Calculated properties

formula	symmetry	functional	magnetic moment [μB/atom]
SrAlO2F	Pnma	r2SCAN	0.00
Mn2VTe5	C2/m	r2SCAN+rVV10	1.14